Computed values

* copper(II) phosphide (Cu₃P₂) (No. 115): BEEF-vdW cell volume per atom 14.3 A^3/atom
* Cs₃KLi₄O₄ (No. 1): DFT-r2SCAN cell volume per atom 25.0 A^3/atom
* PdCu₄Sb (No. 216): DFT-r2SCAN cell volume per atom 13.8 A^3/atom
* Zn₂Cd₄SeTe₅ (No. 156), (0001) biaxial strain, ε = -1.5%: DFT-r2SCAN cell volume per atom 31.3 A^3/atom